DFT results

HSE06 on r2SCAN geometries predicts that a Zn atom (bonded to 4 O; 2.42 Å from the defect) at interstitial H (charge +1; as a hydroxyl; nearest metals Zn at 2.4 Å, Ga at 2.5 Å, In at 2.8 Å, In at 2.9 Å and Zn at 2.9 Å) in amorphous InGaZnO4 (remark: such values missed their lab check; a learned potential made the glass; includes a lasting rearrangement of the glass) has a zinc-67 quadrupolar coupling C_Q of 19.1 MHz. PBEsol + Boltzmann transport gives Al2Pt3Sr (P6/mmm) (remark: the same calculation in r2SCAN missed its lab check; the lattice has imaginary phonons at 295 K in one or more functionals) an a-axis phonon-limited resistivity at 295 K of 26.8 micro-ohm cm, a c-axis phonon-limited resistivity at 295 K of 5.09 micro-ohm cm and a ρph,avg at 295 K (average over directions) of 11.1 micro-ohm cm. r2SCAN+rVV10 gives the reaction Ge2H6(g) → GeH3* + GeH3* (dissociative adsorption) at the two atoms of one dimer (bare Si and bare Si) on H-precovered Si(001)-(2×1), reaction site excepted, with one C atom as the nearest non-bonded top-layer neighbour of like type (2.36 nm² slab cell) (remark: this method missed its lab check on barriers; a lower path may exist) a forward reaction barrier from the adsorbed state of 0.50 eV, a relative energy of the transition state (zero = separated reactants) of 0.04 eV and an overall energy barrier (largest rise from any state to a later one) of 0.50 eV. r2SCAN-D4/SMD//B3LYP-D4 predicts that the aqueous cleavage of the Si-O bond of Si(OSi(OH)3)2(OH)-OSi(OH)3 (a cluster model of SiO2) by HF2⁻ (with 3 extra explicit water molecules and 1 M etchant, via an associative route) (remark: this method missed its lab check) has a largest free energy barrier at 25 °C measured from the reactants or any preceding minimum of 51.1 kJ mol⁻¹ and a per-bond log10 TST rate (rate in s⁻¹) for 1 M etchant at T = 25 °C of 3.8. r2SCAN+rVV10 gives the reaction O-[C4H12NSi]* + Hf(NMe2)4 → O-Hf(NMe2)3* + [C4H12NSi]NMe2* (Hf(NMe2)4 = tetrakis(dimethylamido)hafnium) at a full inhibitor layer of bis(dimethylamino)dimethylsilane (bound by SiMe2(NMe2)2 + H* → SiC4H12N* + C2H7N; 2.3 per nm²) on hydroxylated monoclinic ZrO2(-111) with 4.5 bridging OH nm⁻² (lateral cell area: 1.33 nm²) (remark: not checked against measurements; from a constrained structure, not a true saddle; the reference layer relaxed to a lower form) a ΔETS (vs. separated reactants) of 3.25 eV and a transition-state energy relative to the adsorbed state of 3.82 eV. ωB97M-V//ωB97X-D3(BJ) gives gaseous BCl2(OH) (name: dichloro(hydroxy)borane) (remark: not checked against measurements; the ion is at best metastable) an adiabatic electron affinity Eea of -0.35 eV and an anion vertical detachment energy of 1.08 eV. LAK on r2SCAN geometries predicts that an H atom (neighbours Ga at 1.57 Å (which has 4 O); nearest O at 2.29 and 2.64 Å) at an O vacancy holding one H (charge 0; as H on metal; the missing O was bonded to 1 In and 2 Ga; nearest metals In at 1.7 Å, Ga at 1.8 Å, In at 2.7 Å, Ga at 2.8 Å and Ga at 3.3 Å) in amorphous 1:2:1 indium-gallium-zinc oxide (remark: not checked against measurements; a learned potential made the glass; it may ionize in a larger cell; this form is never the stable one in HSE06) has a ¹H isotropic hyperfine coupling constant of 15.5 MHz, a weakest principal hyperfine coupling to the hydrogen-1 nucleus of 14.5 MHz, a principal value of A(¹H) with the second-largest magnitude of 14.7 MHz and a principal hyperfine parameter Aii of ¹H (largest in magnitude) of 17.3 MHz. HSE06 on r2SCAN geometries predicts that a Ga atom (neighbours O at 1.82, 1.83, 1.84 and 1.86 Å; nearest metal Zn at 2.91 Å; 2.6 Å from the defect) at interstitial H (charge 0; as H on metal; nearest metals Zn at 1.7 Å, In at 2.3 Å, Zn at 2.5 Å, Ga at 2.6 Å and Ga at 3.2 Å) in amorphous 1:3:6 indium-gallium-zinc oxide (remark: a learned potential made the glass; the structure isn't a minimum in HSE06; this form is never the stable one in HSE06) has a s contribution to the local spin moment in the PAW sphere of -0.001 electrons, a p contribution to the atom's net spin in its projector augmented-wave (PAW) sphere of -0.002 electrons and a d-projected spin population within the atomic PAW sphere of 0.000 electrons.